Calculated properties

Formula	Space group	Theory	Vzz(N) [×10²¹ V/m²]	EFG asymmetry parameter η at the N site	abs(CQ) for N [MHz]	Highest nuclear quadrupole resonance frequency of nitrogen [MHz]	Vzz(U) [×10²¹ V/m²]	EFG asymmetry parameter η at the U site
C10H10Cl6N2O2U	P-1	r2SCAN+rVV10	1.81	0.73	0.895	0.835	73.1	0.13